Calculations on reacted Mo(C6H6)2 (split into C6H6Mo (on O and Ru) and C6H6 (with no bond to the surface)) on Ru(0001) surface with a 1/4 ML p(2×2) oxygen adlayer in hcp hollow sites (coverage 0.99 per nm²) with r²SCAN on r²SCAN+rVV10 geometries (remark: other products may be lower) yield a work function with the adsorbate of 3.97 eV. Calculations on the adsorbed product of the step SiH2* → SiH* + H* (earlier: SiH4 dissociates at its bond to H, then the fragment gives H to the face) on bare Mo(110) (coverage 0.89 per nm²) with r²SCAN on r²SCAN+rVV10 geometries (remark: the product may have lower forms) yield a work function with the adsorbate of 4.65 eV. With r²SCAN on r²SCAN+rVV10 geometries, we obtain for intact adsorbed Mo(CO)6 on bare RuAl (110) substrate (coverage 1.00 per nm²) (remark: at best metastable, as a reacted form is lower) a work function with the adsorbate of 5.38 eV. Calculations on the adsorbed product of the step InMe3 → InMe2* + Me* on bare (111)-oriented iridium surface (coverage 0.98 per nm²) with r²SCAN on r²SCAN+rVV10 geometries (remark: the product may have lower forms) yield a work function with the adsorbate of 4.96 eV.